RbMg<sub>4</sub>Mn<sub>6</sub>O<sub>15</sub> [Im-3m, cubic] was studied in r2SCAN+U, where its mean Rb Bader volume equals 24.8 Å^3, its mean Mg Bader volume equals 4.6 Å^3, its mean Mn Bader volume equals 7.1 Å^3 and its mean O Bader volume equals 13.3 Å^3.

Within r²SCAN, La3Y2 [P-3m1] is found to have a ΔE<sub>f</sub> of 0.02 eV per atom.

Rh<sub>4</sub>CuIn<sub>3</sub> [P4/mmm, tetragonal] was studied in r²SCAN, where its average QTAIM charge of Rh equals -0.58 e, its average QTAIM charge of Cu equals 0.18 e and its average QTAIM charge of In equals 0.71 e.

RbBeCrTe3 [Cmcm] was studied in r2SCAN+rVV10, where its electron occupation of the 4p subshell per rubidium atom equals 6.0, its centroid of the occupied Rb 4p PDOS (E<sub>F</sub> = 0) equals -11.73 eV, its electron occupation of the 3d subshell per chromium atom equals 4.8, its centroid of the occupied Cr 3d PDOS (E<sub>F</sub> = 0) equals -2.14 eV, its electron occupation of the 5s subshell per tellurium atom equals 1.7 and its centroid of the occupied Te 5s PDOS (E<sub>F</sub> = 0) equals -11.01 eV.

Ce<sub>6</sub>PuO<sub>12</sub> [R-3, rhombohedral] was studied in r2SCAN+U, where its Ce-projected spin moment magnitude from a calculation with spin-orbit coupling equals 0.63 μ_B, its Pu-projected spin moment magnitude from a calculation with spin-orbit coupling equals 3.39 μ_B and its net spin moment μ<sub>S</sub> from a spin-orbit calculation equals 7.78 μB per formula unit.

Within r²SCAN, Mg<sub>2</sub>Au<sub>4</sub>ZnGe [R-3m, rhombohedral] is found to have an ε″ (interband, 3 eV) of 8.1 and an ε″ (interband, 5 eV) of 3.6.

Within r2SCAN+U, monoclinic CdMoO₆P [P2₁/c, no. 14] is found to have an electron occupation of the 4d subshell per cadmium atom of 9.9, a Cd 4d-band center vs. VBM (occupied states) of -6.90 eV, an electron occupation of the 4d subshell per molybdenum atom of 3.5, a Mo 4d-band center vs. VBM (occupied states) of -4.10 eV, an electron occupation of the 3p subshell per phosphorus atom of 1.0 and a P 3p-band center vs. VBM (occupied states) of -5.88 eV.

Cu2HgSnTeS3 [Cm] was studied in r²SCAN, where its B/G ratio equals 2.78, its longitudinal wave velocity equals 3.97 km s⁻¹, its S-wave velocity V<sub>S</sub> equals 1.96 km s⁻¹, its average speed of sound equals 2.20 km s⁻¹, its Debye characteristic temperature equals 229 K and its minimum lattice thermal conductivity equals 0.54 W/(m·K).

UMn2Ge2 [I4/mmm] was studied in r²SCAN, where its average QTAIM charge of U equals 1.46 e, its average QTAIM charge of Mn equals 0.41 e and its average QTAIM charge of Ge equals -1.14 e.

Hf<sub>3</sub>NiPdAuAl<sub>3</sub> [P-6, hexagonal] was studied in r²SCAN, where its C<sub>11</sub> equals 242 GPa, its C<sub>12</sub> equals 81.8 GPa, its C<sub>13</sub> equals 143 GPa, its C<sub>33</sub> equals 171 GPa and its C<sub>44</sub> equals 105 GPa.

ordered RbHg<sub>0.5</sub>Zn<sub>0.5</sub>F<sub>3</sub> [Fm-3m, cubic] was studied in HSE, where its calculated band gap equals 3.75 eV.

Pt<sub>4</sub>Cd<sub>3</sub>Al [P4/mmm, tetragonal] was studied in r²SCAN, where its ΔE<sub>f</sub> equals -0.61 eV per atom.